Simulation summary

According to r2SCAN+rVV10, an unsupported (111) nanosheet comprising 8 cationic layers of orthorhombic Pca21-HfO2 (polar axis c, in-plane lattice relaxed, with areas as cut, bare) (remark: not checked against measurements; includes the effect of the field from its faces' net charge) has a slab energy in excess of the bulk crystal divided by the total area of both surfaces of 1.866 J m⁻² and a total energy relative to the bulk m-phase (P21/c) of 371.8 meV per cation.

According to r2SCAN+rVV10, an unsupported (001) nanosheet comprising 6 cationic layers of orthorhombic Pca21-ZrO2 (polar axis c, with 2 × (O replaced by 2 F) on each face per 27 Å² cell, faces named by its polarization as cut) (remark: not checked against measurements; the film left that phase as it relaxed, and what it became depends on the search) has a surface excess energy per unit area, averaged over the top and bottom surfaces and referenced to the crystal and free HF and H2O at 0 K of -1.419 J m⁻², an energy with respect to the bulk monoclinic (P21/c) phase and isolated HF and H2O molecules at 0 K of -359.2 meV per cation and a vacuum level (VL) offset of the +P face with respect to the −P face of 0.00 eV.

According to r2SCAN on r2SCAN+rVV10 geometries, an unsupported (111) nanosheet comprising 5 cationic layers of orthorhombic Pca21-Hf0.5Zr0.5O2 (polar axis c, Hf and Zr in alternate planes, with 6 H2O taken up on each face per 45 Å² cell) (remark: not checked against measurements; includes the effect of the field from its faces' net charge) has a surface excess energy per unit area relative to the parent crystal and gaseous H2O at 0 K, averaged over both sides of -0.652 J m⁻² and a ΔE vs. bulk m-phase (P21/c) and free H2O at 0 K of -130.0 meV per cation.